Calculated properties

Na3NpTi2S6 (C2/m) / HSE06 hybrid DFT / computed electronic band gap 0.8 eV